DFT results

compound; method; remark; result
film of HfRu (100) on PtS (101); r2SCAN+rVV10; this method failed a lab check: work of separation; ideal work of separation 3.90 J m-2
film of Ti2AlC (0001) on Pt5Se4 (10-2), fit 3; r2SCAN+rVV10; -; "ideal work of separation 3.58 J m-2; minimum interfacial distance 2.43 Å; V_CPD -0.473 eV"